DFT results

According to DFT (r2SCAN), monoclinic CaPdGa11 (C2/m) has a states at the Fermi level of 0.31 per eV per atom.

At the DFT (r2SCAN) level, tetragonal Y2Ag3 (I4/mmm) shows a states at the Fermi level of 0.63 per eV per atom.

According to DFT (r2SCAN), tetragonal Li3Pt2Si (I41/amd) has a states at the Fermi level of 0.25 per eV per atom.

According to DFT (r2SCAN), rhombohedral Ba2AuAl6Si4 (R-3m) has a states at the Fermi level of 0.17 per eV per atom.

According to DFT (r2SCAN), Sc6Ge2SiSe3 (C2/m) has a states at the Fermi level of 0.15 per eV per atom.

At the DFT (r2SCAN) level, tetragonal NiIr4ZnGa2 (P4/mmm) shows a states at the Fermi level of 0.38 per eV per atom.

At the DFT (r2SCAN) level, orthorhombic ordered Ba0.5Sr0.5Pt5 (Pmmm) shows a states at the Fermi level of 0.52 per eV per atom.

At the DFT (r2SCAN) level, tetragonal Sc3Hf2Si4 (P41212) shows a states at the Fermi level of 0.61 per eV per atom.

According to DFT (r2SCAN), TiNi9In2 (P4/mmm) has a states at the Fermi level of 0.79 per eV per atom.

According to DFT (r2SCAN), hexagonal V4InC3 (P63/mmc) has a states at the Fermi level of 0.39 per eV per atom.

At the DFT (r2SCAN) level, tetragonal CeCdSn2 (P4/mmm) shows a states at the Fermi level of 0.65 per eV per atom.

According to DFT (r2SCAN), tetragonal MgZrPd6 (P4/mmm) has a states at the Fermi level of 0.64 per eV per atom.